Simulation summary

compound & theory & electronic density of states near the Fermi level (within about 0.2 eV) [states/eV per atom] & average Fermi velocity [10⁵ m/s] & Hill-averaged shear modulus GH [GPa] & E_Hill [GPa] & elastic stiffness c11 [GPa] & elastic stiffness c12 [GPa] \\
\hline
Heusler AlRu2Ti & rVV10 & 0.952 & 3.245 & 91.92 & 240.1 & 326.1 & 146.2 \\